Calculated properties

layered perovskite calcium pyroniobate (space group P21); DFT (r2SCAN); elastic constant (C46) -0.2 GPa
tetragonal Y2IrIn8 (space group P4/mmm); DFT (r2SCAN); elastic constant (C11) 130 GPa; elastic constant (C12) 42.7 GPa; elastic constant (C13) 48.5 GPa; elastic constant (C33) 120 GPa; elastic constant (C44) 32.1 GPa; elastic constant (C66) 30.9 GPa
monoclinic TiMo4Cr (space group C2/m); DFT (r2SCAN); elastic constant (C11) 315 GPa; elastic constant (C12) 168 GPa; elastic constant (C13) 140 GPa; elastic constant (C22) 324 GPa; elastic constant (C23) 120 GPa; elastic constant (C33) 364 GPa
Zr2GaGe (space group P21/m); DFT (r2SCAN); elastic constant (C44) 132 GPa; elastic constant (C55) 77.6 GPa; elastic constant (C66) 67.6 GPa; elastic constant (C15) -26.2 GPa; elastic constant (C25) 16.4 GPa; elastic constant (C35) -4.3 GPa